Simulation summary

rev-vdW-DF2 run on HfMoGe [Pnma], (001)-oriented surface, 12.4 Å slab finished: work function = 4.45 eV